| compound | space group | case | method | remark | result | experimental value |
|---|---|---|---|---|---|---|
| Ba2Li | I4/mcm | - | PET-MAD-S 1.6 (machine-learned potential) | - | wavenumber of the lowest-lying optical phonon at the Brillouin zone centre (negative if imaginary) 15.32 cm^-1 | - |
| SrZrGe2O7 | C2 | - | SevenNet-l3i5 (machine-learned potential) | - | wavenumber of the lowest-lying optical phonon at the Brillouin zone centre (negative if imaginary) 49.68 cm^-1 | - |
| Zn2SnSiAs4 | I-42m | at 1.5 GPa | r2SCAN | - | wavenumber of the lowest-lying optical phonon at the Brillouin zone centre (negative if imaginary) 69.57 cm^-1 | - |
| AlAs5GaIn2Sb | Cm | - | r2SCAN | - | wavenumber of the lowest-lying optical phonon at the Brillouin zone centre (negative if imaginary) 44.22 cm^-1 | - |
| LuZrTi4Co6 | I4/mmm | - | r2SCAN | - | wavenumber of the lowest-lying optical phonon at the Brillouin zone centre (negative if imaginary) 93.82 cm^-1 | - |
| Au4LiNi | P4/mmm | - | SevenNet-l3i5 (machine-learned potential) | - | wavenumber of the lowest-lying optical phonon at the Brillouin zone centre (negative if imaginary) 27.00 cm^-1 | - |
| Cd3HgSeTe3 | P3m1 | - | PBEsol | - | wavenumber of the lowest-lying optical phonon at the Brillouin zone centre (negative if imaginary) 20.11 cm^-1 | - |
| AgAuInPd | Pmmm | - | r2SCAN | - | wavenumber of the lowest-lying optical phonon at the Brillouin zone centre (negative if imaginary) 75.36 cm^-1 | - |
| AuGaSrZn | R3m | - | HSE06 | - | wavenumber of the lowest-lying optical phonon at the Brillouin zone centre (negative if imaginary) 58.20 cm^-1 | - |
| AuCu2Y3 | P4/mmm | - | HSE06 | - | wavenumber of the lowest-lying optical phonon at the Brillouin zone centre (negative if imaginary) 59.53 cm^-1 | - |
| fluorite CaF2 | - | - | PBEsol | - | wavenumber of the lowest-lying optical phonon at the Brillouin zone centre (negative if imaginary) 254.0 cm^-1; Tr(κL)/3 at 300 K 9.535 W/m·K | thermal conductivity 10 W/(m K) (fluorite, 273 K) |
| HfSe4Ti | P2/m | +1% biaxial strain in the (100) plane | r²SCAN+D3(BJ) | - | wavenumber of the lowest-lying optical phonon at the Brillouin zone centre (negative if imaginary) -42.13 cm^-1 | - |
| SiGe4C | P3m1 | +2.25% uniaxial strain along [1-100] | HISS | - | wavenumber of the lowest-lying optical phonon at the Brillouin zone centre (negative if imaginary) 73.81 cm^-1 | - |
| Ga3InP4 | P3m1 | - | PET-OMat-S (machine-learned potential) | - | wavenumber of the lowest-lying optical phonon at the Brillouin zone centre (negative if imaginary) 50.93 cm^-1 | - |
| Ge4LuZr | Pm | - | PET-OMAD-S (machine-learned potential) | - | wavenumber of the lowest-lying optical phonon at the Brillouin zone centre (negative if imaginary) 80.66 cm^-1 | - |
| InN4ScY2 | P4/mmm | - | r2SCAN | - | wavenumber of the lowest-lying optical phonon at the Brillouin zone centre (negative if imaginary) -133.0 cm^-1 | - |
| AsMoP | Cmc2_1 | -0.75% biaxial strain in the (001) plane | PBEsol | - | wavenumber of the lowest-lying optical phonon at the Brillouin zone centre (negative if imaginary) 146.7 cm^-1 | - |
| CdCu2GeS4 | I-4 | on the lattice of Cu2ZnGeS4 | PET-OMat-S (machine-learned potential) | - | wavenumber of the lowest-lying optical phonon at the Brillouin zone centre (negative if imaginary) 52.40 cm^-1 | - |
| AuRuSnZn | F-43m | - | r2SCAN | doubtful: differences from other cells or methods may come from unequal k-meshes, smearings or other settings | wavenumber of the lowest-lying optical phonon at the Brillouin zone centre (negative if imaginary) 88.68 cm^-1 | - |
| Al3GaN4 | P3m1 | at 20 GPa | PBEsol | - | wavenumber of the lowest-lying optical phonon at the Brillouin zone centre (negative if imaginary) 128.2 cm^-1; Tr(κL)/3 at 300 K 184.9 W/m·K; κ_lat ⊥ c at 300 K 227.0 W/m·K; lattice thermal conductivity parallel to c (300 K) 100.7 W/m·K; average lattice thermal conductivity of the isotopically pure crystal at 300 K 193.8 W/m·K | - |
| CdNi2Zr | P4/mmm | - | LDA | - | wavenumber of the lowest-lying optical phonon at the Brillouin zone centre (negative if imaginary) 106.3 cm^-1 | - |
| C2CrMoNbV | P4mm | - | HSEsol | - | wavenumber of the lowest-lying optical phonon at the Brillouin zone centre (negative if imaginary) 171.6 cm^-1 | - |
| AlB5N6 | P3m1 | +2.25% biaxial strain in the (0001) plane | PBEsol | - | wavenumber of the lowest-lying optical phonon at the Brillouin zone centre (negative if imaginary) 156.1 cm^-1; Tr(κL)/3 at 300 K 148.9 W/m·K; κ_lat ⊥ c at 300 K 189.8 W/m·K; average lattice thermal conductivity of the isotopically pure crystal at 300 K 176.8 W/m·K | - |
| AlInN4Sc2 | P2/m | - | SG4 | - | wavenumber of the lowest-lying optical phonon at the Brillouin zone centre (negative if imaginary) 149.9 cm^-1 | - |
| AgAuZr | I4mm | on the lattice of TiAgAu | r2SCAN | - | wavenumber of the lowest-lying optical phonon at the Brillouin zone centre (negative if imaginary) 145.2 cm^-1 | - |
| Cu2NiSn2 | P-6m2 | - | HSE12s | - | wavenumber of the lowest-lying optical phonon at the Brillouin zone centre (negative if imaginary) 86.76 cm^-1 | - |
| Mg2Hg2Se3Te | R3m | +2% biaxial strain in the (11-20) plane, other dimensions held | r2SCAN | - | wavenumber of the lowest-lying optical phonon at the Brillouin zone centre (negative if imaginary) 19.56 cm^-1 | - |
| BaCCsFO3 | P-6m2 | - | vdW-DF2 | - | wavenumber of the lowest-lying optical phonon at the Brillouin zone centre (negative if imaginary) 70.12 cm^-1 | - |
| BeZn4Se5 | I-4 | - | PET-OMat-S+D3(BJ) (machine-learned potential) | - | wavenumber of the lowest-lying optical phonon at the Brillouin zone centre (negative if imaginary) 77.65 cm^-1; Tr(κL)/3 at 300 K 12.60 W/m·K; κ_lat ⊥ c at 300 K 12.79 W/m·K; lattice thermal conductivity parallel to c (300 K) 12.22 W/m·K; average lattice thermal conductivity of the isotopically pure crystal at 300 K 13.13 W/m·K | - |
| CaAg5Si | P4/mmm | - | PBEsol | - | wavenumber of the lowest-lying optical phonon at the Brillouin zone centre (negative if imaginary) 64.45 cm^-1 | - |
| Ir2LaNbTa | I-4m2 | - | PET-OMAD-S (machine-learned potential) | - | wavenumber of the lowest-lying optical phonon at the Brillouin zone centre (negative if imaginary) 86.29 cm^-1 | - |
| CGe2Si5 | Pmm2 | - | HSE06 | - | wavenumber of the lowest-lying optical phonon at the Brillouin zone centre (negative if imaginary) 88.37 cm^-1 | - |